ZrSHCl (space group R3m, No. 160), free-standing 2D crystal, 1 monolayer
functional: rev-vdW-DF2
E$_{form}$: -1.4 eV/atom

LaLu$_7$Si$_8$O$_{28}$ (space group P1, No. 1)
functional: r2SCAN
E$_{form}$: -3.5 eV/atom

Hf$_3$Ga$_3$Al$_4$Tl$_2$ (space group F222, No. 22)
functional: BEEF-vdW
E$_{form}$: -0.2 eV/atom

Hf$_3$ZrCN$_2$ (space group R3m, No. 160)
functional: MACE-MPA-0 (machine-learned potential)
E$_{form}$: -1.3 eV/atom